DFT results

1. ordered Ta0.5Nb0.5N (P-6, No. 174), under biaxial strain of -2.4% in the (0001) plane, other dimensions fixed: DFT (PBE) mean distance to the nearest neighbour 2.062 Å, shortest distance from Ta to its first shell of neighbours 2.135 Å, longest distance from Ta to its first shell of neighbours 2.141 Å
2. ScAgCaN2 (R3m, No. 160), in the CaTlScN2 lattice: DFT (PBEsol) mean distance to the nearest neighbour 2.215 Å, mean distance from the Ag site to its 3 nearest neighbours 2.289 Å
3. AlCN2 (P63/mmc, No. 194), in the InCN2 lattice: DFT (PBEsol) mean distance to the nearest neighbour 1.550 Å, mean distance from the Al site to its 6 nearest neighbours 2.424 Å
4. MoS2, sheet, -0.8% uniaxial strain in its plane, at right angles to a shortest lattice vector: DFT (PBEsol) mean distance to the nearest neighbour 2.384 Å, height between the outermost atoms 3.124 Å, shortest distance from Mo to its first shell of neighbours 2.384 Å, longest distance from Mo to its first shell of neighbours 2.391 Å, transverse strain in the plane 0.191 %